DFT-r2SCAN run on wurtzite BeO (space group P63mc), Mg migration by the vacancy mechanism, path: the lowest for long-range travel within one plane, on Be's site, paired with a vacancy of Be, charge -2 (remark: a rival form or path lies close; not checked against measurements) finished: activation volume for migration (positive when the barrier increases with pressure) = 0.2 Å^3, strain derivative of the migration barrier for biaxial strain in the (001) plane (tensile positive) = 31 meV/%, min. dE_m/dε over orientations (uniaxial stress ∥ [100], tensile ε > 0) = -20 meV/%, max. dE_m/dε over orientations (uniaxial stress ∥ [100], tensile ε > 0) = 75 meV/%
DD-RSH-CAM run on hexagonal CdSe, Bi on the Cd site (BiCd) finished: shortest Bi–Se separation, defect charge +2 = 2.70 Å, off-center displacement of Bi (charge state +2) = 0.03 Å, shortest Bi–Se separation, defect charge +1 = 2.77 Å, off-center displacement of Bi (charge state +1) = 0.03 Å
DFT-HSE06 run on HfO2 (space group Pca21), W on Hf's site, charge -2, spin 1, about C1 symmetry, nucleus: Hf with 8 O at 2.03 to 2.76 Å, 3.7 Å from the atom with the most spin (remark: hardly checked against measurements for such a metal; this charge is never the stable one; the electron may be partly the host's own; the isotropic part lacks core polarization) finished: principal component of A(¹⁷⁷Hf) with the smallest absolute value = 7.17 MHz, intermediate-magnitude principal value of the ¹⁷⁷Hf hyperfine tensor = 7.46 MHz, hafnium-177 hyperfine interaction tensor eigenvalue farthest from zero = 8.05 MHz
rev-vdW-DF2 run on decomposition of surface-bound MoOF4 to surface-bound MoOF3 and F on Mo(110) with 10.7 coadsorbed O atoms per nm², 1.12 nm² cell (remark: this method missed its lab check on clean surfaces' barriers; the layer rearranges into a higher form than its reference, and a lower one may exist; an adsorbed state may be short-lived; the layer has a lower arrangement that the search missed) finished: transition-state energy relative to the adsorbed reactant = 0.38 eV
PBEsol on r2SCAN geometries run on V2N (space group P-31m, No. 162), Ge on the vanadium site (Ge_{V}), rich limits set by the pure elements or spontaneous vacancies, ignoring other compounds (remark: not checked against measurements) finished: Ge impurity formation energy in the V-rich limit, referenced to bulk Ge = 3.35 eV, Ge impurity formation energy in the N-rich limit, referenced to bulk Ge = 1.67 eV
r2SCAN+rVV10 run on isolated Mo adatom on Ti(0001) under 3% biaxial tensile strain (remark: not checked against measurements; the search for paths was incomplete; functionals disagree on its spin) finished: Ed (hopping, easiest direction) = 0.102 eV, exchange-mechanism migration barrier of the adatom at the surface = 0.475 eV
HISS run on interstitial H near the Ge(001)/HfO2 interface, 0.1 Å into the Ge from interface 2, the lower (001) face of Ge against HfO2, bonded to 1 O at charge +1, bonded to 1 O at charge -1, Fermi level at the VBM of Ge, against H2 molecules (remark: one site in one model; includes a wider rearrangement of the stack; its depth differs with its charge; not checked against measurements) finished: ΔHf (q = +1) = -2.54 eV
vdW-DF2 run on CH3CH2OH on clean Ni(100), coverage 1.04 per nm², intact (remark: the same calculation in r2SCAN+rVV10 missed its lab check) finished: binding energy to the surface (negative if bound) = -0.55 eV
PBEsol ΔSCF on r2SCAN+rVV10 geometries run on clean TiN(100), F atom (bonded to Ti, and to Ti of the surface; one of 4 alike) of intact adsorbed TiF4, coverage 0.86 per nm² (remark: its lab check passed, but had no case like this) finished: binding energy of the F 1s photoemission line (zero at the Fermi level, calibrated using one measured line) = 685.20 eV
BEEF-vdW on rescaled rev-vdW-DF2 geometries run on one zirconium atom incorporated on the silicon sublattice of NiSi at 5.0 Å below the Ni/Si-terminated (010) face, axes b < a < c (remark: the same calculation in rev-vdW-DF2 missed its lab check on pure metals) finished: E_f(Zr_Si) with respect to solid Zr and Si = 0.90 eV
rev-vdW-DF2 run on one molybdenum atom adsorbed on a 1T-phase ZrS2 monolayer (remark: the same calculation in r2SCAN+rVV10 missed its lab check on metal adatoms) finished: energy change on adsorbing an isolated atom on the surface (negative if bound) = -4.575 eV
RPBE//rev-vdW-DF2 run on the reaction SiH3CH3* → CH3* + SiH3* on Si-terminated tetragonal WSi2(112) precovered with 4.8 CH3 per nm², 1.24 nm² cell (remark: the surface itself rearranges; the layer rearranges into a higher form than its reference, and a lower one may exist; DFT didn't follow the whole path; further bonds break past the saddle) finished: reverse activation energy relative to the separately adsorbed products = 1.10 eV, ETS relative to the gas-phase reactant = 2.96 eV, ΔETS relative to the clean surface (gas-phase reference for both) = 1.36 eV
RPBE//rev-vdW-DF2 run on the reaction H2* → 2 H* on Co/Si-terminated CoSi(100) precovered with 13.7 Si per nm², 1.17 nm² cell (remark: not checked against measurements) finished: reaction energy for separately adsorbed reactants and products = -0.97 eV
r2SCAN on HSE06 geometries run on 4H-SiC, Mg on the Si site adjacent to O at an interstitial site (Mg_{Si}–O_{i}), 4H polytype, charge -1, spin 1/2, on the quasi-cubic site of Si, about Cs symmetry, nucleus: Si with 4 C at 1.81 to 1.88 Å, 1.81 Å from the atom with the most spin, mean of 2 alike finished: integrated spin magnetization in the atom's Voronoi volume = 0.004 electrons
DFT-PBEsol run on (110)-oriented BaTiO3/BaZrO3 perovskite superlattice, 2 and 2 cation planes in turn, stress-free, space group Pma2, pseudocubic axes a ≤ b (remark: the same calculation in PBEsol on the r2SCAN+rVV10 structure missed its lab check) finished: ε∞,aa = 5.51, optical dielectric constant along the b axis = 5.51, ε^∞_cc = 5.12
DFT-HSE06 run on bilayer of a-Al2O3 on top of a-In3GaZn2O8, O atom (bonded to 1 H at 0.97 Å and 3 Al at 1.91 to 1.99 Å; bonded to the added H; 4.6 Å into the amorphous Al2O3 from the interface) at an O vacancy with added H and F (charge +2; 1.5 Å into the amorphous Al2O3 from the interface) in a stack (remark: one small model of the interface; includes a wider rearrangement of the stack) finished: net charge on O from ground-state IAO population analysis = -0.73 e
PBEsol on rescaled r2SCAN geometries run on NbAl3 (space group I4/mmm, No. 139), V_Al–N complex, the lowest of the inequivalent Al sites (remark: not checked against measurements) finished: log10 of the vacancy concentration per host atom required to trap 50% of the N at 100 °C = -18.6, log10 of the vacancy concentration per host atom required to trap 50% of the N at 400 °C = -10.7, log10 of the vacancy concentration per host atom required to trap 50% of the N at 800 °C = -7.0
ωB97M-V with measured sublimation enthalpies and rev-vdW-DF2's formation energy of the solid run on reaction Ni(EtCp)2(g) + H2(g) + 2 SiH4(g) → NiSi2(s) + 7 C2H4(g) (remark: this method missed its lab check) finished: enthalpy change of the reaction at 298 K = 0.06 eV
rev-vdW-DF2//r2SCAN+rVV10 run on GaAs(110) surface terminated by one OH per top-layer Ga and one H per top-layer As, reaction O-H* + WF6 → O-WF5* + HF (first ligand exchange), 1.35 nm² cell (remark: r2SCAN+rVV10 missed its lab check on barriers) finished: activation energy from the adsorbed state = 0.91 eV, saddle-point energy relative to the separated reactants = 0.05 eV, reverse barrier from the adsorbed products = 1.43 eV, maximum uphill energy along the full pathway through desorption, from any state to any later one = 0.91 eV
DFT-HSE06 run on sapphire (Al2O3), Ga on the Al site adjacent to Cu at an interstitial site (Ga_{Al}–Cu_{i}), charge 0, spin 1/2, about C3 symmetry, nucleus: O with 3 Al at 1.80 to 1.90 Å and 1 Cu at 2.16 Å, 2.31 Å from the atom with the most spin, mean of 3 alike (remark: this charge is never the stable one) finished: isotropic ¹⁷O hyperfine constant A_iso = -145 MHz, ¹⁷O anisotropic HFCC A_aniso (A∥ = A_iso + 2A_aniso) = -17.6 MHz, ¹⁷O quadrupole coupling constant = -2.05 MHz, electric field gradient asymmetry parameter = 0.87, integrated spin magnetization in the atom's Voronoi volume = 0.112 electrons, site-projected net spin of s character (PAW sphere) = 0.016 electrons
DD-PBE0 on HSE06 geometries run on monoclinic ZrO2, Ga on the Zr site adjacent to an O vacancy (GaZr–VO), charge 0, spin 1/2, on the O site with 3 Zr at a mean 2.09 Å, about C1 symmetry, nucleus: O with 1 Ga at 1.91 Å and 2 Zr at 2.04 to 2.16 Å, 4.04 Å from the atom with the most spin (remark: this charge is never the stable one) finished: isotropic ¹⁷O hyperfine constant A_iso = -19.7 MHz, ¹⁷O anisotropic HFCC A_aniso (A∥ = A_iso + 2A_aniso) = -2.44 MHz, ¹⁷O quadrupole coupling constant = -2.70 MHz, integrated spin magnetization in the atom's Voronoi volume = 0.031 electrons
DFT-r2SCAN run on Cu (space group Fm-3m, No. 225), substitutional Ti-F pair (both on Cu sites), 108-site supercell, 1.90 Å apart, on lattice sites 2.53 Å apart, sharing 4 host neighbours (remark: this method missed its lab check on indium's pairs in Cu and Ag) finished: binding energy Eb (positive values indicate an attractive interaction) = 0.798 eV
DFT-r2SCAN run on Si (space group Fd-3m, No. 227), substitutional W on the Si site at the 30° Shockley partial dislocation, Burgers vector 1/6⟨112⟩, line along ⟨110⟩, glide plane (111), core structure: glide set, with its core atoms paired along the line, one defect per 15.4 Å of line (remark: this method missed its lab check) finished: binding energy to the dislocation (positive = attractive) at a Fermi level 0.14 eV above the VBM = 0.63 eV, binding energy to the dislocation (positive = attractive) at a Fermi level 0.73 eV above the VBM = 0.66 eV
DFT-PBEsol run on amorphous SiO2 with 4.1 OH per nm², band of the symmetric C-H stretch of CH3 bonded to N (one mode per cell) at the reacting site after the step (O)2Hf(NEtMe)2* + H2O → (O)2Hf(NEtMe)(OH)* + HNEtMe (earlier: Hf(NEtMe)4 binds at O-H and loses NEtMe as HNEtMe, then the grafted group loses NEtMe as HNEtMe to another O-H), 1.5 nm² cell (remark: not checked against measurements; one small patch, and a learned potential made the glass; the product may have lower forms) finished: IR intensity per cell with the field normal to the surface = 1.6 km/mol
rev-vdW-DF2 run on OH-terminated amorphous InGaZnO4 (6.9 OH nm⁻²), band of the umbrella of CH3 bonded to Si (2 modes per cell) at the reacting site before the step O-H* + O-SiMe2(NMe2)* → (O)2SiMe2* + HNMe2 (earlier: SiMe2(NMe2)2 binds at O-H and loses NMe2 as HNMe2), 1.2 nm² cell (remark: not checked against measurements; one small patch, and a learned potential made the glass) finished: IR intensity per cell with the field normal to the surface = 17 km/mol
r2SCAN+rVV10 run on short-circuited Ru(0001)/wurtzite Zn0.67Mg0.33O(0001)/Ru(0001) capacitor, 8 cation planes thick, ordered alloy with zigzag chains of the rarer cation, hcp Ru strained to fit the film, abrupt single-domain model, at the interface that the polarization points toward (remark: not checked against measurements) finished: Zn(film)–Ru(electrode) contacts per unit interface area = 15.9 per nm², shortest Zn(film)–Ru(electrode) distance = 2.62 Å, average Zn(film)–Ru(electrode) bond length = 2.80 Å, Mg(film)–Ru(electrode) contacts per unit interface area = 7.3 per nm², shortest Mg(film)–Ru(electrode) distance = 2.84 Å, average Mg(film)–Ru(electrode) bond length = 3.02 Å
LAK on r2SCAN geometries run on amorphous InZnO_x (In/Zn = 1/1), O atom (bonded to 2 In and 2 Zn; 3.26 Å from the defect) at interstitial H (charge -1; as H on metal; nearest metals Zn at 1.6 Å, In at 2.0 Å, Zn at 2.4 Å, Zn at 2.7 Å and Zn at 3.1 Å) (remark: such values missed their lab check; a learned potential made the glass; usually not the lowest form at this charge; includes a lasting rearrangement of the glass) finished: ¹⁷O quadrupole coupling constant (C_Q) = 1.99 MHz
harmonic transition-state theory on optB88-vdW//rev-vdW-DF2 run on decomposition of surface-bound CH3CH2OH to surface-bound CH3CHOH and H on Rh(111) with 9.9 coadsorbed F atoms per nm², 1.01 nm² cell (remark: the same calculation in rev-vdW-DF2 missed its lab check on clean surfaces' barriers; includes a transfer of charge that depends on the cell, and is probably overstated) finished: log10 of the reverse rate constant in s⁻¹ at 300 °C, per site at unit coverages = 0.3
LAK on r2SCAN geometries run on amorphous In-Ga-Zn oxide (In:Ga:Zn = 1:3:2), Ga atom (bonded to 4 O; 3.27 Å from the defect) at an O vacancy with one H 2.2 Å away (charge -1; as H on metal; the missing O was bonded to 3 Ga; the metals nearest to the vacant site are Ga at 1.6 Å, Ga at 1.6 Å, Ga at 2.5 Å, Ga at 3.2 Å and Ga at 3.3 Å) (remark: such values missed their lab check; a learned potential made the glass; metals trap two of the electrons, and in HSE06 such forms are almost never as stable as charge +1) finished: ⁷¹Ga NMR quadrupolar coupling parameter C_Q = 22.4 MHz
HSE06-D3(BJ)//r2SCAN+rVV10 run on (0001)-oriented β-Si3N4 covered by NH2 and NH species at respective areal densities of 6.0 and 6.0 per nm², etch step (*N)2(*NH)Zr(NH2) + HF(g) + H2O(g) → (*N)2(*NH)ZrF + H2O(g) + NH3(g) (HF replacing NH2, with H2O as the proton's relay; Zr in place of the reacting Si atom; the site also has a dative bond to *NH), 1.50 nm² cell (remark: the saddle covers only a later part of the step; the saddle may be that of another motion) finished: calculated thin-slab bandgap (transition state, surface states included) = 4.03 eV
DFT-r2SCAN run on Mo3Si (space group Pm-3n, No. 223), Sn on the Si site (SnSi), rich limits set by the pure elements or spontaneous vacancies, ignoring other compounds (remark: not checked against measurements) finished: Sn impurity formation energy in the Mo-rich limit, referenced to bulk Sn = 0.41 eV, Sn impurity formation energy in the Si-rich limit, referenced to bulk Sn = 1.74 eV
r2SCAN+rVV10//rev-vdW-DF2 run on cyclo[CH2CH2CHCHCH2CHCHCH] adsorbed on the mixed Al/Cu termination of η2-CuAl(001), axes labelled b < c < a (remark: the same calculation in rev-vdW-DF2 missed its lab check) finished: formation energy w.r.t. CH4(g) + H2(g) = 8.35 eV